First-principles data

RPA@r2SCAN predicts that monoclinic Cr3Mo2WB6 [C2] has a formation energy from the elements of -0.46 eV per atom. r2SCAN+D3(BJ)-ATM predicts that orthorhombic MoP2 (molybdenum diphosphide) [Cmc21] (under +4.5% shear between [001] and [010]) has a density of states within about 0.2 eV of the Fermi energy of 0.161 states/eV per atom, a total energy per atom referenced to zero strain of 14.79 meV per atom and a shear stress of 7.191 GPa.